When Na2As2SnS6 (space group No. 147) is calculated with DFT-LDA, the effective mass of electrons is 0.37 m_e. We ran DFT (PBEsol) on In8P3As5 (space group P2) and found that its V/N is 27.2 Å3/atom.